When a Σ3 twist (110) grain boundary in Cu, second form, with its roomy atom taken out and its tight atom taken out, in a 3-fold cell is calculated with PET-MAD (a learned potential), the segregation energy per defect is -0.35 eV, the boundary energy is 1.11 J/m² and the excess volume is 0.343 Å.
We ran r²SCAN on a Ru (10-12) GB with C and S co-segregated to interstice 3 and the compressed substitutional site respectively and found that its segregation energy per defect is -0.978 eV, its boundary energy is -0.823 J/m², its excess volume is 0.988 Å and its specific resistance is 0.7607 fΩ m².
When a Σ3(111) grain boundary in Mo with C in hole 3, in a 2-fold cell is calculated with r²SCAN, the segregation energy per defect is -1.04 eV, the boundary energy is 1.58 J/m², the excess volume is 0.464 Å and the specific resistance is 0.8845 fΩ m².
We ran PET-MAD (a learned potential) on the S–O co-doped Σ13(510) boundary of molybdenum (S in interstice 1, O in interstice 2) and found that its segregation energy per defect is -2.61 eV and its excess volume is 0.688 Å.
When a Σ5(210) grain boundary in Cu with S in hole 1 and its tight atom taken out, in a 2-fold cell is calculated with PET-MAD (a learned potential), the segregation energy per defect is -0.409 eV and the excess volume is 1.04 Å.
We ran PET-MAD (a learned potential) on a Σ5(210) grain boundary in Cu with O for its roomy atom and O for its tight atom and found that its segregation energy per defect is -1.12 eV and its excess volume is 1.57 Å.
We ran r2SCAN (relaxing) on the N-segregated Σ11(113) GB of Co (2× cell, interstitial position 1) and found that its segregation energy per defect is -0.652 eV, its boundary energy is 0.0425 J/m², its excess volume is 0.220 Å and its specific resistance is 0.6628 fΩ m².
We ran r2SCAN (relaxing) on a Σ27(115) grain boundary in Cu with C in hole 1 and S for its roomy atom and its tight atom taken out and found that its segregation energy per defect is -0.652 eV, its boundary energy is 0.0415 J/m², its excess volume is 1.72 Å and its specific resistance is 0.7622 fΩ m².